Calculated properties

## clean amorphous Al<sub>2</sub>O<sub>3</sub> surface, C atom (in CH3; bonded to 3 H, and to Al of the surface) of reacted SiMe3(NMe2) (split into C4H12NSi (on Al and O) and CH3 (on Al)), surface coverage 0.90 nm⁻²
r²SCAN ΔSCF on r²SCAN+rVV10 geometries results
remark: not checked against measurements; one small patch, and a learned potential made the glass; other products may be lower
C 1s CLS (reference: C bonded to 3 H and 1 Si in gaseous TMSDMA): -0.67 eV
initial-state C 1s binding-energy shift vs. C bound to 3 H and Si in gas-phase (dimethylamino)trimethylsilane (DMATMS): 0.20 eV
final-state (relaxation) part of the C 1s binding-energy shift vs C bound to 3 H and one Si in gaseous (dimethylamino)trimethylsilane: -0.87 eV

## NH<sub>2</sub>/NH-terminated β-Si<sub>3</sub>N<sub>4</sub>(0001) with 6.0 NH<sub>2</sub> nm⁻² and 6.0 NH nm⁻², N atom (in C8H21N3Ta; bonded to C and Ta) of the adsorbed product of the step N-Ta(NtBu)(NEt2)2* + NH3 → N-Ta(NtBu)(NH2)(NEt2)* + HNEt2 (earlier: Ta(NtBu)(NEt2)3 binds at N-H and loses NEt2 as HNEt2), surface coverage 0.67 nm⁻²
r²SCAN ΔSCF on r²SCAN+rVV10 geometries results
remark: its lab check passed, but had no case like this; the product may have lower forms
N 1s core-level binding energy (CLBE, from the surface's pre-adsorption vacuum level, aligned to one measured peak): 400.87 eV
ΔE<sub>B</sub>(N 1s) relative to the substrate line: 0.45 eV
ΔBE_initial(N 1s) vs. substrate peak: 0.74 eV
final-state term of ΔE<sub>B</sub>(N 1s) relative to the substrate peak: -0.29 eV

## Mo<sub>3</sub>Si (space group Pm-3n), V_Mo–C complex, C adjacent to 1 Si and 5 Mo
r²SCAN results
nearest C–Si separation: 2.01 Å
nearest C–Mo separation: 2.20 Å
C–vacancy distance (vacancy on the nearest ideal Mo site): 0.99 Å

## the aqueous cleavage of the Ge-Ge bond of Ge(GeH3)(OH)2-GeH3 (a cluster model of germanium) by HF2⁻, 4 further explicit waters, etchant at 1 mol/L, associative path
LC-ωPBE-D3(BJ)/SMD//B3LYP-D4 results
remark: this method missed its lab check; the change with temperature is unreliable; ωB97M-V's barriers for Ge and SiGe are far above those from measured etch rates
lg(k/s⁻¹) per bond from Eyring theory at 80 °C and c(etchant) = 1 mol/L: -7.9

## SiH2Cl2 adsorbed on Si-terminated tetragonal WSi2(112) precovered with 14.5 O per nm², 1.24 nm² cell
r²SCAN+rVV10//rev-vdW-DF2 results
remark: the same calculation in rev-vdW-DF2 missed its lab check on clean surfaces; the surface itself rearranges; it may split as it lands; the layer has a lower arrangement that the search missed; may include a further rebuilding of the surface
adsorption energy E<sub>ads</sub> (negative = bound): -0.51 eV
adsorption energy relative to that on the clean surface (positive = destabilized): -0.11 eV

## bare wurtzite ZnO(10-10), ordered monolayer of the sulfonic acid C6H6O3S (R-SO3H → RSO3* + H*, R = phenyl, H* on a surface anion)
optB88-vdW on rev-vdW-DF2 geometries results
remark: not checked against measurements; a small difference, which magnifies errors
differential reaction energy per molecule from 2.39 to 2.98 molecules/nm² (negative = favorable): -3.1 eV
differential reaction energy per molecule from 2.98 to 3.98 molecules/nm² (negative = favorable): -2.4 eV

## dissociation of adsorbed Si<sub>3</sub>H<sub>8</sub> into adsorbed SiH<sub>3</sub>SiH<sub>2</sub> and SiH<sub>3</sub> on Si-terminated NbSi<sub>2</sub>(10-12) with 5.2 preadsorbed I atoms per nm², surface cell area 1.53 nm²
r²SCAN+rVV10//rev-vdW-DF2 results
remark: the same calculation in rev-vdW-DF2 missed its lab check on clean surfaces' barriers; an adsorbed state may be short-lived; DFT didn't follow the whole path
energy barrier for the surface reaction from the adsorbed initial state: 0.95 eV

## ZnSe, interstitial hydrogen atom, defect charge -1, point group C2v
HSE06 at r²SCAN's lattice results
remark: the structure may be metastable in r2SCAN
average H–Zn bond length (2 bonds of the defect H, 64-site supercell, single k-point): 1.764 Å

## pristine monoclinic ZrO<sub>2</sub>(001), etch step CF3I(g) → CF3 (on 1 O and 1 Zr) + I (on 2 Zr), with the surface's O-Zr formed (CF3I breaking its C-I bond), 1.07 nm² surface cell
rev-vdW-DF2//r²SCAN+rVV10 results
remark: not checked against measurements; the surface is metastable, as it has a lower form
E<sub>ads</sub> before reaction (negative = bound): -0.56 eV
reaction energy with the separated reactants as the zero of energy: -2.24 eV

## AlH(CH<sub>3</sub>)<sub>2</sub>Cl* + Cu* → AlH(CH<sub>3</sub>)Cl* + Cu(CH<sub>3</sub>)* step on Al/Cu-terminated θ-phase CuAl<sub>2</sub>(101)
RPBE//rev-vdW-DF2 results
remark: a bond is so stretched that an adsorbate may be little more than its pieces; the saddle is only one stage's, and another may be higher; the barrier may be far too high, as the path may not begin at the reactant's lowest pose; DFT didn't follow the whole path
transition-state energy relative to the separately adsorbed reactants: 0.90 eV

## non-crystalline In–Ga–Zn oxide with [In]:[Ga]:[Zn] = 2:1:3, O atom (neighbours Zn at 2.01 Å (which has 4 O), Zn at 2.09 Å (5 O), In at 2.16 Å (6 O), In at 2.30 Å (6 O)), no defects, quench #1, broadening = 1 eV, energy calibrated to expt. ZnO peak
r²SCAN with half a core hole results
remark: such values missed their lab check; a learned potential made the glass
E<sub>onset</sub> (O K-edge, σ = 0.25 Mb): 531.64 eV
O K-edge XAS centroid (528–548 eV): 538.05 eV
energy of the 1st of 2 peaks in the oxygen K-edge X-ray absorption spectrum: 534.1 eV
position of the 2nd of 2 oxygen K-edge absorption peaks: 539.2 eV

## pristine m-HfO<sub>2</sub>(001), ordered monolayer of the phosphonic acid C6H6F9O3P (R-PO(OH)2 → RPO3H* + H*, R = 1H,1H,2H,2H-perfluorohexyl, H* on a surface anion), 2.53 molecules per square nanometre, with 2 in the computational cell
BEEF-vdW on rev-vdW-DF2 geometries results
remark: this kind of calculation missed its lab check; such changes were mostly too negative; the surface may rebuild to a lower form; protons moved, so the layer isn't quite the equation's product; includes a rearrangement of the surface
vacuum level shift ΔE<sub>vac</sub> on coating, excluding band bending: -1.01 eV

## shorted metal-ferroelectric-metal structure of Pca2_1 HfO<sub>2</sub>(111) with Ru(0001) as top and bottom electrodes, 6 cation planes thick, hcp Ru strained to fit the film, abrupt single-domain model, polarization counted from cubic fluorite, polarized from bottom to top, with one O vacancy just under cation plane 2 from the bottom (by its place in the cubic fluorite), on a site that is threefold in the bulk, one per 45 Å², neutral cell
r²SCAN+rVV10 results
remark: not checked against measurements; the defect may be spread over several sites
minimum vacancy–oxygen separation after structural relaxation: 1.51 Å
minimum vacancy–hafnium separation after structural relaxation: 2.09 Å

## aqueous HO<sub>2</sub>⁻ oxidation of Si-C in Si(OSiH<sub>3</sub>)(OH)<sub>2</sub>-CH<sub>3</sub>, a cluster model for low-k organosilicate glass, 3 additional explicit water molecules, 1 M etchant, stepwise oxidation
r²SCAN-D4/SMD//B3LYP-D4 results
remark: this method missed its lab check
reactant-complex free energy at 25 °C, referenced to the free reactants: -17.6 kJ mol⁻¹
first transition-state free energy referenced to the reactants at infinite separation (silicon–oxygen bond formation, 25 °C): 32.4 kJ mol⁻¹
relative Gibbs energy of the intermediate adduct (25 °C, separated reactants taken as zero): 10.8 kJ mol⁻¹
second-transition-state Gibbs free energy relative to the reactant asymptote, C-O forms, Si-C breaks, O-O breaks and H transfer, 25 °C: 59.9 kJ mol⁻¹
ΔG of the product complex vs. separated reactants (25 °C): -335.9 kJ mol⁻¹

## precursor complex of the gas-phase proton-transfer ligand exchange Co(acac)2 + HN(CH<sub>3</sub>)<sub>2</sub> → Co(N(CH<sub>3</sub>)<sub>2</sub>)(acac) + Hacac, quartet; Hacac: acetylacetone (enol), acac: acetylacetonate
ωB97M-V//ωB97X-D3(BJ) results
remark: not checked against measurements
enthalpy relative to the separated reactants at 298 K: -59.1 kJ mol⁻¹

## beta-Ga2O3 (space group C2/m), Ge on Ga's site next to interstitial O, charge 0, spin 1/2, on the Ga site with 4 O at a mean 1.84 Å, about C1 symmetry, nucleus: Ga with 6 O at 1.93 to 2.07 Å, 2.89 Å from the atom with the most spin
r²SCAN on HSE06 geometries results
remark: this charge is never the stable one
e²qQ/h for ⁶⁹Ga: -11.6 MHz
Voronoi atomic spin population ρ: -0.004 electrons

## amorphous In-Ga-O with In:Ga = 3:1, O atom (bonded to 3 In; to 4 In without the defect; 2.77 Å from the defect) at an O vacancy holding one H (charge +1; as H on metal; the missing O was bonded to 4 In; nearest metals In at 1.9 Å, In at 2.3 Å, In at 2.6 Å, In at 2.8 Å and In at 3.3 Å)
LAK on r²SCAN geometries results
remark: such values missed their lab check; a learned potential made the glass
¹⁷O quadrupole coupling C_Q (eQV_zz/h): 4.03 MHz

## Si2CN4 (space group Aea2), Mg on C's site
G0W0 from r²SCAN + r²SCAN relaxation energies results
remark: an unsure finite-size correction; the host's gap may be too narrow; not converged with the cell's size; not checked against measurements
E(3+/2+) - E<sub>VBM</sub>: 2.17 eV

## non-crystalline In–Ga–Zn oxide with [In]:[Ga]:[Zn] = 3:1:1, In atom (bonded to 5 O; 3.49 Å from the defect) at an O vacancy (charge +2; the missing O was bonded to 4 In; nearest metals In at 2.2 Å, In at 2.4 Å, In at 2.5 Å, In at 2.8 Å and Zn at 3.3 Å)
r²SCAN results
remark: not checked against measurements; a learned potential made the glass; includes a lasting rearrangement of the glass; without the cell's charged background, about 0.2 eV higher per unit of positive charge; with the core hole its sign may differ
initial-state ΔBE(In 1s) vs. the In mean in the defect-free film: -0.43 eV
initial-state In 1s core-level shift (CLS) from the same atom's binding energy in the pristine structure: 0.01 eV

## single Bi adatom at a square-microfacet (A-type) step on the Rh(111) surface
PBEsol results
total-energy difference, adatom at the base of the step minus adatom on the terrace: -0.969 eV

## Ba<sub>4</sub>Hf<sub>3</sub>O<sub>10</sub> in the Ruddlesden-Popper structure, (001) film at +2% biaxial strain, space group Cmce, the ideal Ruddlesden-Popper cell's axes a ≤ b, single domain at 0 K and fixed strain
PBEsol results
remark: not checked against measurements; functionals give different space groups
smallest principal value of the zero-frequency dielectric tensor: 23.2
intermediate principal static relative permittivity: 67.1
largest principal static dielectric constant: 82.4

## reaction MoO2(acac)2(g) + 2 O2(g) → Mo(s) + 10 CO(g) + 7 H2(g), acac: acetylacetonate
CCSD(T) with measured sublimation enthalpies results
enthalpy change of the reaction at 298 K: 0.90 eV

## gaseous B(iPr)3, name: triisopropylborane
ωB97M-V without VV10//ωB97X-D3(BJ) results
magnitude of the dipole moment: 0.00 D

## amorphous In-Ga-O with In:Ga = 1:2, Ga atom (with a share of the trapped electrons; neighbours O at 1.87, 1.96 and 2.21 Å; nearest metal In at 2.68 Å; 1.25 Å from the defect) at an O vacancy (charge 0; the missing O was bonded to 1 In and 2 Ga; nearest metals Ga at 1.2 Å, In at 2.2 Å, Ga at 2.6 Å, Ga at 2.8 Å and Ga at 3.5 Å)
r²SCAN results
remark: not checked against measurements; a learned potential made the glass; with the core hole its sign may differ
initial-state ΔBE(Ga 1s) vs. the Ga mean in the defect-free film: 0.07 eV
initial-state Ga 1s core-level shift (CLS) from the same atom's binding energy in the pristine structure: 0.05 eV

## c-BN, antisite boron on the nitrogen sublattice, net magnetization 0 μB (q = +2), 1 μB (q = +1)
DD-r²SCAN results
remark: a lower electronic state was found; the spin is unsure; such values missed their lab check
emission bandwidth at 0 K for electron capture by a center of charge +2: 0.59 eV

## third intermediate in the aqueous cleavage of the Si-Si bond of SiH2(NH2)-SiH3 (a cluster model of silicon-rich nitride) by HF, 3 further explicit waters, etchant at 1 mol/L, associative path; at this point: with the bond broken and a new group on the center
ωB97M-V/SMD//B3LYP-D4 results
charge of the central Si in Knizia's intrinsic atomic orbital scheme: 1.38 e
leaving Si atom charge (IAO): -0.27 e

## amorphous InGaZnO<sub>4</sub> with 6.9 OH/nm², band of the Mo-O stretch of O bonded to Ga and Mo (mixed with the Ga-O stretch of O bonded to Ga and Mo; bend of OH bonded to two Zn; one mode per cell) at the reacting site before the step O-H* + O-MoO2Cl* → (O)2MoO2* + HCl (earlier: MoO2Cl2 binds at O-H and loses Cl as HCl), cell area 1.2 nm²
rev-vdW-DF2 results
remark: one small patch, and a learned potential made the glass
bond length averaged over the stretching bonds: 1.838 Å

## amorphous In-Ga oxide (In:Ga = 2:1), O atom (bonded to 3 In and 1 Ga at 2.00 to 2.45 Å), defect-free, quenched sample 3
r²SCAN with semicore states results
remark: such values missed their lab check; a learned potential made the glass
¹⁷O quadrupole coupling C_Q (eQV_zz/h): 1.02 MHz

## SiO<sub>2</sub>(101) surface in the α-cristobalite phase with a silanol number of 4.9 OH/nm² (single silanols), etch step (*O)3SiF + HF(g) + H2O(g) → (*O)2SiF2 + *OH + H2O(g) (HF breaking the Si-O back bond, with H2O as the proton's relay; biaxially strained by +2%), 1.70 nm² surface cell
HSE06-D3(BJ)//r²SCAN+rVV10 results
slab LUMO energy vs. vacuum after reaction, with any gas-phase product removed: -1.37 eV

## a-Al<sub>3</sub>O<sub>3</sub>N, reaction Al-O + NH3 → Al-NH2 + H-O of one molecule with one Al-O bond, at one 1.98 Å bond picked for a low transition state, with the attacked Al bonded to 4 O and 1 N, and the leaving O to 3 Al at angles of 89° and 138° to the bond, with the molecule beside it, before it reacts
r²SCAN+rVV10 results
remark: a learned potential made the glass; other bonds change too
Al–O distance (attacked atom to leaving atom): 2.05 Å
interatomic distance from the attacked Al center to the N of the reacting molecule: 2.85 Å
r(N_mol···H_transferred): 1.02 Å
r(leaving O···transferred H): 2.21 Å

## reaction Ru(C2H5)Cp(CO)2* → RuCp(CO)2* + C2H5* on Ru(10-15) precovered with 1.8 (Cp) per nm², surface cell area 1.69 nm²
RPBE//rev-vdW-DF2 results
remark: the barrier may be far too high, as the path may not begin at the reactant's lowest pose; it binds differently on the clean surface
ΔE<sub>TS</sub> relative to the clean surface (gas-phase reference for both): 0.47 eV

## the aqueous oxidation of the Ga-P bond of Ga(OH)2(H2O)-PH2 (a cluster model of GaP) by H2O2, 6 further explicit waters, etchant at 1 mol/L, multistep oxidation
PBE0-D3(BJ)/SMD//B3LYP-D4 results
remark: this method missed its lab check; the metal has fewer neighbors than in many solids, so may react far more easily than its film; the metal may hold too few waters; ωB97M-V's barriers on metals are below measured ones
ΔG‡ at 25 °C (maximum rise in G from the reactants or any prior minimum): 84.0 kJ mol⁻¹
lg(k/s⁻¹) per bond from Eyring theory at 25 °C and c(etchant) = 1 mol/L: -1.9